[r²SCAN+rVV10] Na2NiO2 in Cmc21, (130)-oriented surface, nonmagnetic calculation: surface energy per unit area = 1.13 J m⁻²
[r2SCAN] Sc7Ir2Te2 in Imm2, (010)-oriented surface: surface energy per unit area = 0.79 J m⁻²